Calculated properties

| compound | space group | case | functional | result |
|---|---|---|---|---|
| Sn(SCN)$_{2}$ | P$\bar{1}$, no. 2 | - | r²SCAN+rVV10 | frequency of the highest phonon mode 2182 cm⁻¹; highest long-wavelength LO phonon frequency ω$_{LO}$ 2182 cm⁻¹; average phonon frequency ⟨ω⟩ 449 cm⁻¹; T$_{D}$ derived from the average phonon frequency 861 K; largest frequency gap in the phonon band structure 1224 cm⁻¹; ZPVE 83.5 meV atom⁻¹ |
| SrNb$_{2}$O$_{6}$ | P2$_{1}$/c, no. 14 | mobile electrons | r²SCAN + SOC | thermoelectric power (TEP) at 600 K with doping of 1e+18 per cubic centimetre -725 μV K⁻¹; thermoelectric power (TEP) at 600 K with doping of 1e+19 per cubic centimetre -526 μV K⁻¹; thermoelectric power (TEP) at 600 K with doping of 1e+20 per cubic centimetre -329 μV K⁻¹; thermoelectric power (TEP) at 600 K with doping of 1e+21 per cubic centimetre -144 μV K⁻¹ |